DFT results

According to HSE06, trigonal AlIn₅As₆ (#157) has a computed energy band gap of 0.81 eV.
At the PBEsol level, Sr2SnPbO6 (C2/m) shows a V/N of 14.1 A^3/atom.
At the PBEsol level, trigonal Cr₂Se₃ (#163) ((0001)-plane biaxial strain: +2%) shows a net spin moment of 1.20 Bohr magnetons per atom.
At the rMS-RPBEl level, CoGaGe (P4/nmm) shows a D(E) averaged from about 0.2 eV below to about 0.2 eV above EF of 0.321 states/eV per atom, a spin polarization ratio near the Fermi energy of 23.58 % and a maximum site-projected spin moment of 0.608 μ_B.
At the BLYP level, ScY2AlGaN5 (Cm) shows a computed direct band gap of 2.405 eV.
At the r2SCAN level, Zr2CoNi (Amm2) shows a D(E) averaged from about 0.2 eV below to about 0.2 eV above EF of 0.823 states/eV per atom and a mean magnitude of the group velocity on the Fermi surface of 3.042 10⁵ m/s.
At the HSE06 level, rhombohedral CdZn₃SnO₆ (#160) (strained +2.25% in shear between [11̄00] and [0001]) shows a computed direct band gap of 1.309 eV.
According to SCAN, CdO (Fm-3m) (-4.5% uniaxial strain along [001], other dimensions held) has a D(E) averaged from about 0.2 eV below to about 0.2 eV above EF of 0.040 states/eV per atom, an energy difference ΔE with respect to the unstrained lattice of 23.21 meV atom⁻¹ and a stress along the uniaxial loading direction (positive for tension) of -13.15 GPa.
According to MEAM (force field), L12 TiNi₃ (#221) has a wavenumber of the lowest-lying optical phonon at the Brillouin zone centre (negative if imaginary) of 174.4 cm^-1.
According to HSE06+D3, Bi2Ga2Te3S3 (Pm) has a computed direct band gap of 0.738 eV.
According to SCAN+rVV10, CaHF (P-43m) has a median ħω of optical transitions of 9.372 eV and a configurational energy (F4̄3m ordering taken as zero) of -7.366 meV atom⁻¹.
At the PBEsol level, orthorhombic CaCoGe (#62) (P = 6 GPa) shows a transverse wave speed cT in a polycrystalline solid of 3.061 km/s and a ΘD (elastic) of 404.2 K.
At the SevenNet-0 (machine-learned potential) level, Ti4IrAu (P4/mmm) shows a c44 of 41.45 GPa, a Poisson's ratio νH in the Hill approximation of 0.400, a vL (polycrystal) of 4.550 km/s, a transverse wave speed cT in a polycrystalline solid of 1.858 km/s and a ΘD (elastic) of 247.2 K.
According to r2SCAN, orthorhombic ordered Ba₀.₅Ca₀.₅ZnSn (#44) has an a-axis lattice constant of 4.626 Å, a cell parameter along the b axis of 18.65 Å, a c of 7.992 Å, a density of 5.255 g cm⁻³, an average nearest-neighbour interatomic distance of 2.928 Å and a shortest center-to-vertex distance in the Ba coordination polyhedron of 3.529 Å.
At the DD-r2SCANH level, cubic Ca₂AlTaO₆ (#225) (in the Sr₂AlTaO₆ lattice) shows a computed direct band gap of 6.027 eV and a median ħω of optical transitions of 10.94 eV.
According to MACE-MPA-0 (machine-learned potential), In2GaBAs4 (I-42m) has a ΔEf of -0.06 eV atom⁻¹.